Fe2Pt2PdNi (space group Cm), (010) surface, 7.6 Å film
functional: HSE06
calculated band gap Eg: 0.00 eV

MgSc5Ir4 (space group P4/mmm), (110) surface, 6.6 Å film
functional: TM
remark: doubtful: it includes the strain energy of another functional's geometry
surface energy: 1.91 J/m²

orthorhombic Ta3ZrMg5 (space group Imm2)
functional: r2SCAN
V/N: 20.5 Å3/atom

rhombohedral Sn3Cu2Au (space group R-3)
functional: PBEsol
formation energy from the elements: -0.12 eV/atom

orthorhombic GaTlO2 (space group Ima2), (010) face, slab thickness = 4.0 Å
functional: HSE06
ionization energy: 5.97 eV

monoclinic PtCo5Ni6 (space group Pm)
functional: PET-OMat-S (machine-learned potential)
formation energy from the elements: 0.00 eV/atom

tetragonal MgK2H4 (space group I4/mmm), (001) face, slab thickness = 20.1 Å
functional: PBEsol+D3
remark: doubtful: it includes the strain energy of another functional's geometry
surface energy: 0.25 J/m²

CaHe2ZrF6 (space group Fm-3m), neutral Ca vacancy, 40-atom cell
functional: LDA
remark: doubtful: the cell's symmetry or starting geometry may have kept it from a lower structure
maximum site-projected spin moment: 0.219 μ_B

La2FeCoO6 (space group R-3)
functional: r2SCAN
remark: doubtful: the cell and its end members may not have kept one structure
excess enthalpy over a mechanical mixture of R-3c LaCoO3 and R-3c LaFeO3: -58.35 meV atom⁻¹

Zr2PtGa2 (space group P4/mbm), (100) surface, 9.7 Å film
functional: r2SCAN
surface energy: 1.99 J/m²

orthorhombic Ni2Fe (space group Cmcm), (001) face, slab thickness = 5.2 Å
functional: PBEsol
work function: 4.88 eV

SnGe3S2TeSe (space group Cm)
functional: PBEsol
excess enthalpy over a mechanical mixture of R3m SnGe3S2Se2 and R3m SnGe3S2Te2: 6.575 meV atom⁻¹

trigonal SbTe (space group P-3m1), palladium dopant on an antimony site (site 2 of 3), substitution level 1/24
functional: rVV10
substitution energy: 0.33 eV

orthorhombic Ca2GeP2 (space group Cmc21), (100) face, slab thickness = 3.8 Å
functional: r2SCAN+D3(BJ)
surface energy: 0.80 J/m²

Ca2RuNiGe2 (space group P-4m2), Ir substituting for Ru, 1 in 4
functional: PBEsol+DMFT
highest long-lived on-site d-electron moment in the paramagnetic (PM) phase: 0.104 μ_B
maximum instantaneous local moment of a d shell: 1.441 μ_B

MgScZr2 (space group P4mm), (110) surface, 4.5 Å film
functional: HSE03
work function: 3.52 eV

SrSc2TiO6 (space group Pmn21), K substituting for Sr, 1 in 4
functional: r2SCAN
net μ_spin per cell: 1 μ_B
maximum site-projected spin moment: 0.645 μ_B

NiAu2CuSn2 (space group Immm), (001) surface, 12.7 Å film
functional: SCAN+rVV10
remark: doubtful
D(E) averaged from about 0.2 eV below to about 0.2 eV above EF: 0.538 states/eV per atom

tetragonal Pt5Rh3 (space group I4/mmm), neutral vacant rhodium site (next to 10 Pt and 2 Rh), 32 atoms/cell
functional: PBEsol
D(E) averaged from about 0.4 eV below to about 0.4 eV above EF: 1.554 states/eV per atom

trigonal AlPSiS (space group P3m1), sheet, 2 layers thick
functional: HSE06+D3
remark: doubtful
ionization energy: 6.77 eV

rhombohedral Re3TaS4Te4 (space group R3m), arsenic dopant on a tellurium site (next to 3 Re), substitution level 1/16
functional: PBEsol
D(E) averaged from about 0.4 eV below to about 0.4 eV above EF: 0.413 states/eV per atom

hexagonal silver aluminate (space group P63/mmc), (10-10) face, slab thickness = 5.0 Å
functional: AM05
remark: doubtful: it includes the strain energy of another functional's geometry
surface energy: 1.04 J/m²

monoclinic potassium tetrafluoromanganate(III) (space group P21/c), (010) face, slab thickness = 7.7 Å
functional: r2SCAN
surface energy: 0.36 J/m²

tetragonal AlCo2U2 (space group P4/mbm), (100) face, slab thickness = 3.5 Å
functional: PBEsol
D(E) averaged from about 0.2 eV below to about 0.2 eV above EF: 2.007 states/eV per atom
spin polarization near the Fermi level: 27.26 %
maximum site-projected spin moment: 0.699 μ_B

orthorhombic CrUC2 (space group Pnma), silicon dopant on a carbon site (6-fold site), substitution level 1/16
functional: PBEsol+SOC
D(E) averaged from about 0.4 eV below to about 0.4 eV above EF: 1.096 states/eV per atom

B11 AuTi
functional: r2SCAN+SOC
D(E) averaged from about 0.4 eV below to about 0.4 eV above EF: 0.539 states/eV per atom

monoclinic Ba2SiSSe3 (space group P21/m), phosphorus dopant on a selenium site (site 1 of 2), x_P = 8.33%
functional: HSE06
calculated largest gap near EF: 1.842 eV
calculated HOMO-LUMO energy gap ΔEHL: 1.266 eV
net μ_spin per cell: 1 μ_B
maximum site-projected spin moment: 0.405 μ_B

cubic AlCr (space group Fd-3m), manganese dopant on a chromium site, substitution level 1/16
functional: LAK
remark: doubtful: the moment doesn't fit the electron count, so bands are partly filled on this k-mesh
net μ_spin per cell: 0.805 μ_B
maximum site-projected spin moment: 3.507 μ_B

orthorhombic PtTa (space group Pmma), (110) face, slab thickness = 9.5 Å
functional: PBEsol
surface energy: 2.72 J/m²

double perovskite ScCa2SbO6, (010) face, slab thickness = 5.6 Å
functional: r2SCAN
ionization energy: 5.79 eV

tetragonal Sn4PSe3 (space group I4/mmm), (100) face, slab thickness = 11.6 Å
functional: LDA
remark: doubtful: it includes the strain energy of another functional's geometry
surface energy: 0.32 J/m²

BaSrRhO3 (space group C2/m), (100) surface, 19.6 Å film
functional: HSE06
remark: doubtful
work function: 2.55 eV